| formula | symmetry | functional | DOS near EF (about ±0.2 eV) [states/eV per atom] |
|---|---|---|---|
| tetragonal TaSbS5 | No. 107 | r2SCAN meta-GGA | 0.437 |
| tetragonal Co2NiSi6 | No. 139 | WC | 0.256 |